Task: estimate the DFT-PBE result for an In_{Al} center in tetragonal RuAl in P4/mmm, No. 123 (-2.4% biaxial strain in the (001) plane, 1/16 doping) (remark: doubtful: it includes the strain energy of another functional's geometry).
Answer: substitution energy E_sub 2.53 eV

Task: estimate the DFT-PBEsol result for Ga substituting for Si in Mg2TiSiO6 in R3 (1 in 4).
Answer: substitution energy E_sub 4.81 eV